Computed values

When NiAs-type chromium(II) sulfide (P63/mmc) (lattice parameters set to TiS values) is calculated with LDA, the net moment is 1.0 μB/atom.
We ran rVV10 on Co3Pt4Cu5 (P3m1) and found that its net moment is 0.5 μB/atom.
We ran r2SCAN on Pd3PtNi6 (Cm) (Cm order with 41% unlike pairs) and found that its net moment is 0.6 μB/atom.
When NbCo3NiAg (R3m) (P = 6 GPa) is calculated with r2SCAN, the net moment is 0.7 μB/atom.
When RhCo2Pt2Al5 (P4/mmm) is calculated with HISS, the net moment is 0.3 μB/atom.
When ZrCrRh2 (Pmmm) is calculated with r2SCAN, the net moment is 0.0 μB/atom.
We ran PBEsol on Co2Cu2Ni (P-1) (P-1-ordered, unlike-pair fraction 50%) and found that its net moment is 0.7 μB/atom.
When Sc4NiIn3 (P4/mmm) (FM) is calculated with LDA, the net moment is 0.0 μB/atom.